Computed values

compound; symmetry; system; theory; remark; result
rhombohedral barium bismuthate (112̄0); No. 148; 9.3 Å film; DFT-HSE06; -; "⟨d_NN⟩ 2.174 Å; film thickness (nucleus to nucleus) 8.149 Å; minimum nearest-neighbour distance 1.992 Å"
hexagonal magnesium boron nitride (0001); No. 176; 6.7 Å film; DFT-HSE06; -; "⟨d_NN⟩ 1.747 Å; film thickness (nucleus to nucleus) 4.755 Å; minimum nearest-neighbour distance 1.502 Å"
rhombohedral CaGe₂As₂; No. 166; two-dimensional (2D) nanosheet, 3 layers; r2SCAN+rVV10; -; "⟨d_NN⟩ 2.660 Å; vertical distance between the top and bottom atoms 23.02 Å; mean interlayer distance 8.311 Å"
orthorhombic Cu₂GeSSe₂ (0 1 0); No. 44; 11.5 Å film; DFT-PBEsol; -; "⟨d_NN⟩ 2.266 Å; film thickness (nucleus to nucleus) 9.766 Å; minimum nearest-neighbour distance 2.163 Å"
tetragonal Cu₂MnSiS₄ (1 0 0); No. 121; 13.2 Å film; DFT-PBEsol; -; "⟨d_NN⟩ 2.176 Å; film thickness (nucleus to nucleus) 13.39 Å; minimum nearest-neighbour distance 2.063 Å"
tetragonal Rh₃Pd (1 0 0); No. 139; 3.8 Å film; DFT-r2SCAN; -; "⟨d_NN⟩ 2.595 Å; film thickness (nucleus to nucleus) 2.288 Å; minimum nearest-neighbour distance 2.570 Å"
trigonal RbCoBiCl₆ (112̄0); No. 149; 10.0 Å film; DFT-HSE06; -; "⟨d_NN⟩ 2.511 Å; film thickness (nucleus to nucleus) 9.948 Å; minimum nearest-neighbour distance 2.209 Å"
TiPd4Al3; R-3m; (11-20) surface, 4.3 Å film; DFT-r2SCAN; -; "⟨d_NN⟩ 2.575 Å; film thickness (nucleus to nucleus) 2.098 Å; minimum nearest-neighbour distance 2.544 Å"
trigonal La₂Pd₆In (101̄1); No. 164; 11.6 Å film; DFT-r2SCAN; -; "⟨d_NN⟩ 2.713 Å; film thickness (nucleus to nucleus) 10.66 Å; minimum nearest-neighbour distance 2.589 Å"
trigonal CdHgZnTe₃ (112̄0); No. 156; 9.0 Å film; DFT-r2SCAN; -; "⟨d_NN⟩ 2.701 Å; film thickness (nucleus to nucleus) 7.612 Å; minimum nearest-neighbour distance 2.594 Å"
tetragonal Hf₂TaIr (1 1 0); No. 123; 6.9 Å film; DFT-r2SCAN; -; "⟨d_NN⟩ 2.761 Å; film thickness (nucleus to nucleus) 4.697 Å; minimum nearest-neighbour distance 2.656 Å"
tetragonal Pb₃SnSe₄ (1 1 0); No. 123; 6.1 Å film; DFT-HSE06; -; "⟨d_NN⟩ 2.773 Å; film thickness (nucleus to nucleus) 2.831 Å; minimum nearest-neighbour distance 2.691 Å"
tetragonal MnPt₇Ge₂ (1 0 0); No. 139; 3.9 Å film; DFT-r2SCAN; -; "⟨d_NN⟩ 2.497 Å; film thickness (nucleus to nucleus) 2.438 Å; minimum nearest-neighbour distance 2.469 Å"
trigonal Ni₂AgIn₂ (112̄0); No. 156; 6.4 Å film; DFT-r2SCAN; -; "⟨d_NN⟩ 2.559 Å; film thickness (nucleus to nucleus) 4.530 Å; minimum nearest-neighbour distance 2.472 Å"
AlTiSiN; P63mc; (10-10) surface, 12.3 Å film; DFT-r2SCAN; doubtful: the cells may differ in a second way, such as a distortion that only some of them made, so their differences needn't come from the stated change; "⟨d_NN⟩ 2.077 Å; minimum nearest-neighbour distance 1.752 Å"
orthorhombic K₃NbSe₂Te₂ (1 1 0); No. 42; 8.1 Å film; DFT-HSE06; -; "⟨d_NN⟩ 2.788 Å; film thickness (nucleus to nucleus) 7.097 Å; minimum nearest-neighbour distance 2.349 Å"